r²SCAN predicts that ZnIr3Rh4 [C2/m, monoclinic] has a NN Rh–Zn separation of 2.64 angstrom, a first-neighbor distance r(Ir–Ir) of 2.66 angstrom and a NN Rh–Ir separation of 2.66 angstrom.